Computed values

- YInAl2 [P4/mmm]: optB88-vdW+U N(E) within ~0.4 eV of EF 0.369 states/eV per atom
- CuBSeS [I212121], SL with (m, n) = (1, 1): B3LYP onset of the high-absorption region (α ≥ 10/μm) 4.102 eV, reflectance at 589 nm 22.32 %, index of refraction n for 589 nm light 2.791, Im(ñ) at 589 nm 0.000, index of refraction n for 193 nm light 2.385, Im(ñ) at 193 nm 1.951